Computed values

formula & space group & functional & root-mean-square Fermi velocity [10⁵ m/s] & plasma frequency along a [eV] & plasma frequency along b [eV] & plasma frequency along c [eV] \\
\hline
Au$_2$In$_3$Sn & P-4m2, No. 115 & r2SCAN meta-GGA & 10.42 & 6.31 & 6.31 & 6.08 \\
ordered Hf$_{0.75}$Zr$_{0.25}$N & P6$_3$/mmc, No. 194 & r2SCAN meta-GGA & 5.89 & 3.80 & 3.80 & 4.24 \\